| Crystal | Space group | Functional | Result |
|---|---|---|---|
| Ag<sub>2</sub>SiO<sub>3</sub> (silver metasilicate) | P2<sub>1</sub>2<sub>1</sub>2<sub>1</sub> | r2SCAN shifted to the HSE06 gap | calculated absorption onset relative to the band gap 0.49 eV; direct-transition absorption onset at α = 10 × 10⁴ cm⁻¹ 4.09 eV; direct absorption coefficient at 589 nm 0.12 per μm; photovoltaic efficiency limit of a 0.5 μm film from direct optical transitions 11.6 % |
| KAlVF6 | Imma | r2SCAN+U shifted to the HSE06 gap | index of refraction for a-polarized light (589 nm) 1.42; RI at 589 nm (along b) 1.44; refractive index n<sub>c</sub> at 589 nm 1.42 |
| K2FeO3 | C2/c | r2SCAN+U | magnetization M 0.0 μ_B/atom |
| K3NdSi2O7 | P63/mcm | r²SCAN | electron mass m* in the basal (ab) plane 0.63 m0; electron effective mass along [001] 0.53 m0 |
| Y2NiPtSi4 | Amm2 | r²SCAN | Y 4d projected DOS at the Fermi level (states/eV per Y atom) 0.51; Ni 3d projected DOS at the Fermi level (states/eV per Ni atom) 0.32; Pt 5d projected DOS at the Fermi level (states/eV per Pt atom) 0.16; Si 3p projected DOS at the Fermi level (states/eV per Si atom) 0.20 |
| Pd<sub>6</sub>Cu<sub>5</sub>Sn | Cmmm | r²SCAN | density of states at the Fermi level with spin-orbit coupling 0.22 per eV per atom |
| NaPtO<sub>3</sub> | R-3 | r²SCAN | spin polarization of the current -99 % |
| Ca3NiGa3Ge2 | P-62m | r²SCAN | resistivity–mean free path product along the worst axis 30.6 ×10⁻¹⁶ Ω m² |
| KPb<sub>2</sub>OsO<sub>6</sub> | P2<sub>1</sub>/c | r²SCAN | g(E<sub>F</sub>) 0.17 per eV per atom |
| Zr<sub>2</sub>AlSi | P2<sub>1</sub>/m | r²SCAN | g(E<sub>F</sub>) 0.46 per eV per atom |
| CrF<sub>3</sub>·3H<sub>2</sub>O | R3m | r2SCAN+U+rVV10 | electric field gradient (EFG) V<sub>zz</sub> at chromium nuclei -0.40 ×10²¹ V/m²; η<sub>Q</sub>(Cr) 0.00; unsigned quadrupole coupling constant (QCC) of Cr 1.45 MHz; position of the highest-frequency peak in the chromium NQR spectrum 0.724 MHz; electric field gradient (EFG) V<sub>zz</sub> at oxygen nuclei -14.1 ×10²¹ V/m²; η<sub>Q</sub>(O) 0.54 |
| CsAlP2Se4S3 | C2 | r2SCAN+rVV10 | density-of-states mass of conduction electrons 4.1 m0; effective conduction band density of states (300 K) 2.1e+20 cm⁻³; energy separation between the two lowest conduction bands 0.23 eV; effective mass of a hole (m*<sub>h</sub>) 3.7 m0; m<sub>dh</sub>* 4.4 m0; effective density of states for holes at T = 300 K 2.3e+20 cm⁻³ |